When CdIr2Ga2 (space group P4/mbm) is calculated with SCAN, the density of states within about 0.2 eV of the Fermi level is 0.251 states/eV per atom.